Computed values

formula; space group; case; method; remark; result
Mg4NiPt3; I4/mmm, no. 139; (001) surface, terminated by half a layer of Pt, with 2 Mg beneath; r²SCAN; -; out-of-plane displacement of outer platinum atoms (positive away from the slab centre) -0.23 Å
Mn3FeCo4; P4/mmm, no. 123; (101) surface, Fe-terminated, with Co beneath and, on the other side, Co-terminated, with Mn, Co, Mn, Co and Mn beneath; r²SCAN; -; "mean E_surf 2.49 J m⁻²; mean tensile surface stress averaged over in-plane directions 1.2 N/m"
tetragonal BaMoO4; -; carbon at the oxygen position (C_O); r2SCAN with HSE06 band edges; further charges may be stable; "(−2/−1) charge transition level above the VBM 4.34 eV; (−2/−1) charge transition level below the CBM 1.24 eV"
tungstenite (WS2); P6_3/mmc, no. 194; silicon at the sulfur position (Si_S); HSE06; -; spectral width of the emission at room temperature (h⁺ capture, initial q = -2) 0.24 eV
β-Ga2O3; C2/m; S on O's site next to interstitial H; HSE06; -; "metastable (+3/+4) charge transition level above the VBM 0.29 eV; metastable (+3/+4) charge transition level below the CBM 3.90 eV; metastable (+2/+3) charge transition level above the VBM 1.84 eV; metastable (+2/+3) charge transition level below the CBM 2.35 eV; metastable (+1/+2) charge transition level above the VBM 0.74 eV; metastable (+1/+2) charge transition level below the CBM 3.45 eV"
Mg6GeO8; Fm-3m, no. 225; germanium self-interstitial (Ge_i); DD-RSH-CAM; further charges may be stable; "(+2/+4) charge transition level above the VBM 5.01 eV; (+2/+4) charge transition level below the CBM 3.26 eV; (0/+2) charge transition level above the VBM 6.83 eV; (0/+2) charge transition level below the CBM 1.45 eV"
BiZn2VO6; P-1, no. 2; fluorine at the oxygen position (F_O), site 2i at 0.36 0.19 0.49; r2SCAN with HSE06 band edges; further charges may be stable; "zero-phonon line for hole capture in charge state 0 3.21 eV; Franck-Condon shift d_FC for capture of a hole by a center of charge 0 0.78 eV; ⟨ħω⟩ (h⁺ capture, initial q = 0) 75 meV; lower limit of the Huang-Rhys parameter for hole capture at q = 0 10.3; crossing-point barrier for nonradiative multiphonon hole capture by the center in charge state 0 1.91 eV; luminescence peak if a centre of charge 0 captures a hole radiatively 2.44 eV"
Zn2MoO4(SeO3); P21; (001) surface, ending in ZnO over O, from the bulk band edges; r²SCAN; -; IP 7.91 eV
Ag2BeSiTe4; I-4; neutral Be vacancy, Be-rich; r2SCAN+rVV10; -; "unrelaxed E_form 1.86 eV; Δμ_tot 0.0 μB"
Ca2ZnN2; I4/mmm; (110) surface, ending in Ca2ZnN2 over Ca2ZnN2; r²SCAN; -; half the trace of the surface stress tensor (tensile positive) 1.4 N/m
MoAs2; C2/m, no. 12; (20-1) surface, As-terminated, with As and Mo beneath; r²SCAN; -; out-of-plane displacement of outer arsenic atoms (positive away from the slab centre) 0.03 Å
baddeleyite-type HfO2; -; complex formed by tantalum at the hafnium position and tin at the hafnium position (Ta_Hf–Sn_Hf); HSE06; some electrons of Sn_Hf–Ta_Hf(-2) may be the host's own; binding energy ((Sn_Hf-Ta_Hf)⁻² formed from Sn_Hf⁻² + Ta_Hf⁰, isolated defects minus complex) 0.17 eV